DFT results

When a (311)-oriented CrIr3 surface (space group Pm-3m) (thickness t = 4.6 Å) is calculated with PBEsol+DMFT, the max. long-lived d moment (PM state) is 3.331 Bohr magnetons and the maximum short-time (τ = 0) d-shell moment is 3.623 Bohr magnetons.
When a (100)-oriented In5AsSb4 surface (space group I-4) (thickness t = 15.2 Å) is calculated with r2SCAN, the surface energy γ is 0.64 J m⁻².
When PbSi3C2Ge2 (space group Fmm2) is calculated with MS2, the calculated band gap is 0.00 eV.
When the (001) surface of LaZnAl (space group C2/m) (10.9 Å film) is calculated with PBEsol, the density of states N(E) averaged over approximately E_F ± 0.2 eV is 0.616 states/eV per atom.